Relaxed structures from a DFT study of CH on Se's site in free-standing monolayer GaSe

They can include metastable forms and reference structures, such as a clean host or a free molecule. Learned potentials proposed many of the starting structures, and made any amorphous part.

A slab (CGa128HSe127, charge -1), relaxed in r2SCAN+rVV10:
257
Lattice="30.0046 0 0 -15.0023 25.9848 0 0 0 21" pbc="T T F"
Se 0 2.166 7.744
Se 3.742 2.167 7.839
Se 26.262 2.167 7.84
Se -1.872 5.406 7.84
Se 1.872 5.405 7.841
Se -13.133 24.909 7.841
Se 13.132 24.908 7.839
Se 7.497 2.167 7.874
Se 11.251 2.167 7.886
Se 15.002 2.168 7.893
Se 18.754 2.168 7.889
Se 22.508 2.167 7.875
Se 5.623 5.412 7.866
Se 9.375 5.414 7.889
Se 13.127 5.415 7.899
Se 16.878 5.415 7.899
Se 20.629 5.414 7.889
Se 24.382 5.412 7.866
Se -3.75 8.657 7.874
Se 0 8.665 7.854
Se 3.75 8.658 7.874
Se 7.501 8.66 7.889
Se 11.252 8.662 7.9
Se 15.002 8.662 7.906
Se 18.753 8.662 7.902
Se 22.504 8.66 7.889
Se -5.628 11.908 7.889
Se -1.877 11.912 7.876
Se 1.877 11.912 7.876
Se 5.627 11.908 7.886
Se 9.378 11.909 7.899
Se 13.127 11.909 7.906
Se 16.877 11.909 7.906
Se 20.627 11.909 7.899
Se -7.504 15.156 7.893
Se -3.752 15.158 7.884
Se 0 15.159 7.881
Se 3.752 15.158 7.884
Se 7.504 15.156 7.893
Se 11.253 15.157 7.899
Se 15.002 15.158 7.9
Se 18.751 15.157 7.899
Se -9.379 18.406 7.886
Se -5.627 18.404 7.884
Se -1.876 18.406 7.883
Se 1.876 18.406 7.883
Se 5.627 18.404 7.884
Se 9.379 18.406 7.889
Se 13.128 18.407 7.889
Se 16.877 18.407 7.889
Se -11.255 21.657 7.874
Se -7.5 21.652 7.876
Se -3.749 21.653 7.881
Se 0 21.654 7.883
Se 3.749 21.653 7.882
Se 7.5 21.652 7.876
Se 11.255 21.657 7.875
Se 15.002 21.658 7.866
Se -9.373 24.9 7.854
Se -5.623 24.902 7.876
Se -1.874 24.903 7.884
Se 1.874 24.903 7.884
Se 5.623 24.902 7.876
Se 9.373 24.901 7.854
Ga -0.001 0.049 9.027
Ga 3.737 0.009 9.008
Ga 7.489 -0.001 9.027
Ga 11.247 0 9.042
Ga 15.002 -0.001 9.046
Ga 18.758 -0.001 9.041
Ga 22.516 -0.001 9.027
Ga 26.268 0.008 9.008
Ga -1.833 3.224 9.027
Ga 1.834 3.223 9.027
Ga 5.593 3.237 9.022
Ga 9.362 3.243 9.043
Ga 20.643 3.243 9.043
Ga 24.412 3.238 9.022
Ga -3.725 6.473 9.022
Ga 0 6.481 9.008
Ga 3.725 6.473 9.022
Ga 7.483 6.486 9.04
Ga 22.522 6.486 9.04
Ga -5.614 9.734 9.043
Ga -1.868 9.734 9.027
Ga 1.868 9.734 9.027
Ga 5.614 9.734 9.042
Ga -3.747 12.989 9.041
Ga 0 12.987 9.036
Ga 3.748 12.988 9.042
Ga -5.625 16.241 9.046
Ga -1.875 16.239 9.042
Ga 1.875 16.239 9.042
Ga 5.625 16.241 9.046
Ga -11.255 19.504 9.043
Ga -7.504 19.493 9.042
Ga -3.752 19.489 9.042
Ga 0 19.489 9.042
Ga 3.752 19.489 9.042
Ga 7.503 19.493 9.041
Ga 11.255 19.504 9.043
Ga 15.002 19.51 9.04
Ga -9.382 22.748 9.027
Ga -5.63 22.739 9.036
Ga -1.877 22.738 9.042
Ga 1.877 22.738 9.042
Ga 5.63 22.739 9.036
Ga 9.381 22.748 9.027
Ga -13.134 22.77 9.022
Ga 13.135 22.771 9.022
Ga 13.122 3.246 9.052
Ga 16.882 3.246 9.052
Ga 11.244 6.493 9.055
Ga 15.002 6.493 9.061
Ga 18.761 6.491 9.056
Ga 9.369 9.739 9.055
Ga 13.124 9.743 9.064
Ga 16.88 9.743 9.064
Ga 20.636 9.74 9.056
Ga -7.497 12.989 9.052
Ga 7.497 12.989 9.052
Ga 11.249 12.994 9.061
Ga 15.002 12.996 9.064
Ga 18.755 12.994 9.061
Ga -9.377 16.246 9.052
Ga 9.377 16.246 9.052
Ga 13.127 16.25 9.056
Ga 16.877 16.249 9.055
Ga 3.725 0.016 11.442
Ga 26.28 0.015 11.443
Ga 0 6.466 11.443
Ga 7.48 0.001 11.459
Ga 11.243 -0.001 11.473
Ga 15.002 -0.002 11.478
Ga 18.762 -0.001 11.472
Ga 22.524 0.001 11.459
Ga -0.001 0.307 11.459
Ga -1.609 3.095 11.459
Ga 1.61 3.094 11.46
Ga 5.551 3.233 11.453
Ga 9.347 3.24 11.474
Ga 13.118 3.243 11.484
Ga 16.886 3.243 11.484
Ga 20.658 3.24 11.474
Ga 24.454 3.233 11.453
Ga -3.7 6.439 11.453
Ga 3.7 6.439 11.453
Ga 7.473 6.48 11.471
Ga 11.239 6.49 11.486
Ga 15.002 6.491 11.492
Ga 18.766 6.488 11.488
Ga 22.532 6.48 11.472
Ga -5.604 9.723 11.474
Ga -1.865 9.726 11.458
Ga 1.866 9.725 11.458
Ga 5.604 9.723 11.474
Ga 9.364 9.736 11.486
Ga 13.122 9.742 11.495
Ga 16.882 9.742 11.495
Ga 20.642 9.737 11.488
Ga -7.493 12.987 11.484
Ga -3.745 12.985 11.472
Ga 0 12.983 11.468
Ga 3.745 12.985 11.473
Ga 7.493 12.987 11.484
Ga 11.247 12.995 11.492
Ga 15.002 12.998 11.495
Ga 18.758 12.995 11.492
Ga -5.624 16.241 11.478
Ga -1.875 16.238 11.473
Ga 1.875 16.238 11.473
Ga 5.624 16.241 11.478
Ga -9.377 16.25 11.484
Ga 9.377 16.25 11.484
Ga 13.126 16.256 11.487
Ga 16.877 16.255 11.486
Ga -11.26 19.518 11.474
Ga -7.505 19.497 11.473
Ga -3.753 19.49 11.473
Ga 0 19.489 11.473
Ga 3.753 19.49 11.473
Ga 7.505 19.497 11.472
Ga 11.26 19.518 11.474
Ga 15.002 19.522 11.472
Ga -5.634 22.741 11.468
Ga -1.878 22.738 11.473
Ga 1.878 22.738 11.473
Ga 5.634 22.741 11.468
Ga -13.151 22.809 11.453
Ga -9.388 22.754 11.458
Ga 9.388 22.754 11.459
Ga 13.151 22.809 11.453
C 0 2.165 12.159
Se 3.668 2.17 12.581
Se 7.461 2.165 12.612
Se 11.236 2.163 12.635
Se 15.002 2.163 12.639
Se 18.769 2.163 12.632
Se 22.544 2.165 12.613
Se 26.337 2.169 12.579
Se -1.837 5.34 12.58
Se 1.837 5.34 12.579
Se 5.6 5.398 12.618
Se 9.359 5.407 12.635
Se 13.121 5.409 12.645
Se 16.884 5.409 12.645
Se 20.646 5.407 12.635
Se 24.405 5.398 12.619
Se -3.73 8.627 12.612
Se 0 8.643 12.613
Se 3.73 8.627 12.613
Se 7.486 8.65 12.634
Se 22.518 8.65 12.635
Se 11.243 8.657 12.647
Se 18.761 8.657 12.647
Se -5.616 11.897 12.632
Se -1.873 11.898 12.624
Se 1.873 11.898 12.624
Se 5.616 11.897 12.635
Se 9.37 11.907 12.645
Se 20.635 11.907 12.645
Se -7.499 15.159 12.639
Se -3.749 15.154 12.633
Se 0 15.153 12.63
Se 3.749 15.154 12.633
Se 7.499 15.159 12.639
Se 11.251 15.165 12.645
Se 15.002 15.167 12.647
Se 18.754 15.165 12.645
Se -9.382 18.421 12.635
Se -5.628 18.409 12.633
Se -1.876 18.406 12.632
Se 1.876 18.406 12.632
Se 5.628 18.409 12.633
Se 9.382 18.421 12.632
Se 13.13 18.425 12.635
Se 16.875 18.425 12.635
Se -11.271 21.689 12.613
Se -7.51 21.662 12.624
Se -3.755 21.657 12.63
Se 0 21.655 12.632
Se 3.755 21.656 12.629
Se 7.51 21.662 12.624
Se 11.271 21.689 12.612
Se 15.002 21.685 12.619
Se -9.393 24.911 12.613
Se -5.637 24.906 12.624
Se -1.879 24.902 12.633
Se 1.879 24.902 12.633
Se 5.637 24.906 12.624
Se 9.392 24.912 12.613
Se -13.172 24.972 12.578
Se 13.171 24.972 12.581
Se 15.002 8.659 12.652
Se 13.125 11.911 12.652
Se 16.88 11.911 12.652
H -0.001 2.165 13.256
